Simulation summary

Q: What does r2SCAN+rVV10 give for CsHf6Te2 in #64?
A: The volume is 26 Å³/atom.